Calculated properties

HISS predicts that a regular Si-O bond near the interface of SiO2 on Si0.75Ge0.25(001) strained to Si (0.6 Å into the Si0.75Ge0.25 from interface 1, total charge 0, reaction: Si-O + NH3 → Si-NH2 + H-O) (remark: one path at one site in one model; the bonds that change differ from those named; not checked against measurements) has an initial-state energy, E_IS, with the lone neutral site and NH3 in the gas phase as the energy zero of 0.53 eV, an apparent reaction barrier measured from the isolated neutral site and gaseous NH3 of 2.37 eV and a formation energy of the final state from the neutral site and gas-phase NH3 of 2.06 eV.